First-principles data

Calculations on the recoil ejection of H from the surface of GaAs(110) with every top-layer Ga capped by one OH group and every top-layer As capped by one H (H recoil perpendicular to and away from the surface, outermost site, 1 H–O surface bond, cell area 1.35 nm², 0 K) with r2SCAN+rVV10 on r2SCAN geometries (remark: not checked against measurements) yield a ΔE for removal of neutral H to infinity (all atoms frozen) of 5.12 eV.